Simulation summary

Within DFT-PBEsol, Pd<sub>6</sub>InSn<sub>2</sub> (space group C2/m, monoclinic) is found to have a mean first-shell distance ⟨R⟩ for the Pd site of 2.833 Å.